Simulation summary

Crystal; Space group; Functional; Result
Sc6Cu2Ga; Immm; r2SCAN; "Sc 3d contribution to N(EF) in states per eV per Sc atom 0.93; Cu 3d contribution to N(EF) in states per eV per Cu atom 0.15; Ga 4s contribution to N(EF) in states per eV per Ga atom 0.021; Ga 4p contribution to N(EF) in states per eV per Ga atom 0.37"
Sm2Co7B3; P6/mmm; r2SCAN; "number of 5d electrons per samarium atom in filled states 2.4; occupied Sm 5d band centre relative to EF -2.89 eV; number of 3d electrons per cobalt atom in filled states 7.8; occupied Co 3d band centre relative to EF -2.35 eV; number of 2p electrons per boron atom in filled states 2.6; occupied B 2p band centre relative to EF -3.93 eV"
KLiLaTe4; P4/nmm; r2SCAN+rVV10; volume per atom 31.1 A^3/atom
BaTiSe2S; P4/mmm; r2SCAN+rVV10; "Im ε_inter at ħω = 3 eV 4.1; Im ε_inter at ħω = 5 eV 8.2"
Sr2CoZrO6; Fm-3m; r2SCAN+U; "n-type DOS effective mass 3.0 m_e; conduction-band effective DOS at room temperature 1.3e+20 per cm³; spacing of the two lowest conduction bands in the spin channel of the CBM 0.23 eV; hole eff. mass 1.9 m_e; valence-band density-of-states effective mass 4.3 m_e; VB effective density of states at room temperature 2.2e+20 per cm³"
La3Re2O9; P-1; r2SCAN; "band gap pressure coefficient -2.1 meV/GPa; calculated band gap volume deformation potential 0.30 eV; calculated aV (lowest direct gap) 0.33 eV; bulk modulus −V(∂P/∂V) 143 GPa"
Ca3(SeO3)2Cl2; C2; r2SCAN; "average Bader volume per Ca atom 12.4 Å3; average Bader volume per Se atom 15.3 Å3; average Bader volume per Cl atom 31.2 Å3; average Bader volume per O atom 14.6 Å3"
CsRb2V3F12; P-1; r2SCAN+U; "average Bader volume per Cs atom 31.3 Å3; average Bader volume per Rb atom 28.7 Å3; average Bader volume per V atom 7.9 Å3; average Bader volume per F atom 15.4 Å3"
Mg2Ir2Si; Immm; r2SCAN; E_form -0.63 eV per atom
NaLuPd6O8; Pm-3; r2SCAN; "average Na Bader charge 0.89 e; average Lu Bader charge 2.21 e; average Pd Bader charge 0.84 e; average O Bader charge -1.02 e"
MgZnSe2; R3m; HSE06; "calculated Eg (direct) 2.77 eV; calculated band gap with SOC 2.63 eV; calculated minimum direct band gap with spin-orbit coupling 2.63 eV"
C11H9ClN4O4; P-1; r2SCAN+rVV10; energy separation ΔE to the next valence band 0.01 eV
Sc2Zr5Al; Amm2; r2SCAN; "abs. cross section per particle volume (small sphere in water, 400–700 nm) 14 μm²/μm³; abs. cross section per particle volume (small sphere in water, 700–1350 nm) 4.3 μm²/μm³"
sarcopside Fe3(PO4)2; P21/c; r2SCAN+U; "main component Vzz of the EFG tensor at P 2.10 ×10²¹ V/m²; asymmetry parameter η of the P EFG tensor 0.20"
GdYW2Si2C; Cm; r2SCAN; resistivity–mean free path product along the worst axis 42.4 ×10⁻¹⁶ Ω m²
Ca3Pt2Si4; C2/m; r2SCAN; E_form -0.84 eV per atom